Ca4Se3 (space group R-3m) (+1.5% biaxial strain in the (11-20) plane) was studied in DFT-LDA, where its density of states within about 0.2 eV of the Fermi level equals 0.194 states/eV per atom.
Within r²SCAN, Hf3Ti3Ir2 (space group R32) is found to have a density of states within about 0.2 eV of the Fermi level of 1.127 states/eV per atom.